At the MGGAC level, Zr2Co2NiPd (space group C2/m) shows a DOS near EF (about ±0.2 eV) of 1.065 states/eV per atom. At the r²SCAN level, MoRh (space group P-6m2) shows a ρλ figure of merit for basal-plane transport of 6.130 10⁻¹⁶ Ω m² and a product of resistivity and electron mean free path along the c direction of 5.869 10⁻¹⁶ Ω m². At the DD-r²SCANH level, BeZnS2 (space group P-4m2) shows a computed electronic band gap of 4.59 eV. According to PBEsol on HSE06 bands + SOC, wurtsalt ZnZrN2 (space group P3m1) has a directionally averaged hole mobility at room temperature of 109.2 cm² V⁻¹ s⁻¹, a μh,ab (300 K) of 136.9 cm² V⁻¹ s⁻¹ and a μh,c (300 K) of 53.80 cm² V⁻¹ s⁻¹. At the PET-OMAD-S (machine-learned potential) level, Ba2SrCaS4 (space group P2/m) (+0.75% uniaxial strain along [100]) (remark: without LO-TO splitting) shows a highest phonon wavenumber at q = 0 (without LO–TO splitting) of 243 cm⁻¹. At the PBEsol+D3(BJ) level, BiNO2F6 (space group Cmmm) (at 1.5 GPa) (remark: without LO-TO splitting) shows a highest phonon wavenumber at q = 0 (without LO–TO splitting) of 2356 cm⁻¹. According to GGA-PBEsol, NaZr2AsTe2 (space group R-3m) (remark: without LO-TO splitting) has a highest phonon wavenumber at q = 0 (without LO–TO splitting) of 254 cm⁻¹. At the HISS level, ZrCuSn (space group P63mc) shows a computed electronic band gap of 0.00 eV. At the optB88-vdW level, Y5N4 (space group R-3m) shows a DOS near EF (about ±0.2 eV) of 0.273 states/eV per atom. At the HSE level, YInCO (space group P63mc) (remark: without LO-TO splitting) shows a highest phonon wavenumber at q = 0 (without LO–TO splitting) of 587 cm⁻¹. According to r²SCAN, Cd4SSe2Te (space group P-4m2) (at 6 GPa) (remark: without LO-TO splitting) has a highest phonon wavenumber at q = 0 (without LO–TO splitting) of 297 cm⁻¹. At the MS0 level, Cs2Se (space group Fm-3m) (on the lattice of Cs2S) shows a computed electronic band gap of 2.54 eV. At the r²SCAN level, Ba2ZnF6 (space group P-3m1) (-1.5% uniaxial strain along [0001]) shows a volume per atom of 14.4 Å³ per atom. According to GGA-PBEsol, In2Ga2NAs3 (space group R3m) has a formation energy per atom of 0.04 eV/atom. At the r²SCAN level, Ge5SSe2Te2 (space group I4mm) shows a harmonic mean of the directional hole effective masses of 0.094 m_0. At the SevenNet-l3i5 (machine-learned potential) level, ZrTa3Si4Te4 (space group I4mm) (remark: doubtful: it includes the strain energy of another functional's geometry) shows a mixing enthalpy with respect to P4/nmm TaSiTe and P4/nmm ZrSiTe of 12.72 meV/atom. According to r²SCAN, Al3BP3As (space group Pmm2) (remark: without LO-TO splitting) has a highest phonon wavenumber at q = 0 (without LO–TO splitting) of 637 cm⁻¹. At the HSE level, Mg3ZnO4 (space group Pm-3m) (-1% biaxial strain in the (001) plane) shows a computed electronic band gap of 4.10 eV. According to HSE, Zr3Au (space group P4/mmm) has a DOS near EF (about ±0.2 eV) of 0.540 states/eV per atom and an avg. Fermi velocity vF of 3.726 10⁵ m/s. According to GGA-PBEsol, Ba3SrAsSe2I (space group Pm) has a volume per atom of 35.8 Å³ per atom. At the HSE level, Eu2O2Se (space group P-3m1) (-2% uniaxial strain along [11-20]) shows a volume per atom of 18.1 Å³ per atom. At the MACE-MPA-0 (machine-learned potential) level, LaPdGeO (space group P4/nmm) (remark: doubtful: it relaxed to a cell whose proportions differ from the given one's by over 8%) shows a wavenumber of the lowest-lying optical phonon at the Brillouin zone centre (negative if imaginary) of -63.48 cm⁻¹. According to N12, Zn2STe (space group P3m1) (+3% uniaxial strain along [0001]) has a total energy per atom referenced to zero strain of 6.338 meV/atom and an axial stress under uniaxial loading (tensile positive) of 3.044 GPa. According to GGA-PBEsol, WTaMo4 (space group Cmmm) has a DOS near EF (about ±0.2 eV) of 0.481 states/eV per atom, a Hill-averaged shear modulus GH of 125.3 GPa, a polycrystalline Young's modulus (Hill) of 326.8 GPa, an unscreened plasma energy averaged over polarisation directions of 7.085 eV, a directionally averaged resistivity–mean free path product of 8.259 10⁻¹⁶ Ω m² and a Poisson's ratio νH in the Hill approximation of 0.304.